Task: estimate the PBEsol+DMFT result for the (0 0 1) surface of copper(II) tantalate (P$\bar{1}$) (11.9 Å film) (remark: not the ground state).
Answer: largest lasting moment of a d shell in the paramagnet 0.866 μB and largest instantaneous moment of a d shell 0.949 μB

Task: estimate the GGA-PBEsol result for the point defect Vac$_\text{Nb}^{0}$ in Al$_4$LaNb$_2$ (I4/mmm) (28-atom cell).
Answer: density of states within about 0.4 eV of the Fermi level 0.704 states/eV per atom

Q: What does PBEsol+DMFT give for the point defect Ru$_\text{Ta}$ in tantalum(IV) sulfide (R$\bar{3}$m) (25% Ru)?
A: The largest lasting moment of a d shell in the paramagnet is 0.668 μB and the largest instantaneous moment of a d shell is 1.589 μB.

Q: What does HSE give for the (0 0 1) surface of Ba$_2$P (Fd$\bar{3}$m) (13.1 Å film) (remark: doubtful: it includes the strain energy of another functional's geometry)?
A: The surface energy is 0.31 J/m².

Q: What does HSE give for the (10$\bar{1}$0) surface of CaGe$_3$V (P6$_3$/mmc) (21.3 Å film)?
A: The calculated band gap is 0.00 eV.

Q: What does MACE-MPA-0 (machine-learned potential) give for Al$_4$Co$_2$Ir (Cmmm)?
A: The energy of formation is -0.64 eV per atom.

Task: estimate the PBEsol+D3 result for the (001) surface of HgPb2Br4 (C2/m) (21.7 Å film).
Answer: electron affinity 4.65 eV

Task: estimate the SCAN+rVV10 result for the point defect Ge$_\text{Ga}$ (next to 4 Sb) in Ga$_2$In$_2$PSb$_3$ (Amm2) (1 in 8) (remark: doubtful: it includes the strain energy of another functional's geometry).
Answer: substitution energy 0.78 eV

Task: estimate the OFR2 result for a neutral As vacancy in Mg4Rh7As6 (Im-3m) (34-atom cell).
Answer: density of states within about 0.4 eV of the Fermi level 0.361 states/eV per atom

Task: estimate the vdW-DF-cx result for CoIr$_2$Mo (I4/mmm).
Answer: net moment 0.27 μB per atom

Q: What does MS1 give for CuNbSe$_2$ (P6$_3$mc)?
A: The density of states within about 0.4 eV of the Fermi level is 0.089 states/eV per atom.

Q: What does r²SCAN give for AgAu$_3$Ga$_4$Sr$_2$ (P$\bar{4}$m2)?
A: The lattice constant a is 4.505 Å and the lattice constant c is 10.55 Å.

Task: estimate the HSE result for the (0 1 0) surface of PbSn$_5$Te$_6$ (C2/m) (13.4 Å film).
Answer: calculated smallest direct gap 0.836 eV

Task: estimate the r²SCAN result for Hf4TaC5 (R-3m).
Answer: lattice constant a 3.249 Å and lattice constant c 39.86 Å

Q: What does TM give for Ca2ZrSnN4 (P2/m)?
A: The calculated widest gap near the Fermi level is 1.115 eV and the calculated gap between filled and empty levels is 1.115 eV.

Task: estimate the r2SCAN+rVV10 result for ordered FrBr$_{0.4}$I$_{0.6}$ (C2/m).
Answer: calculated band gap 3.92 eV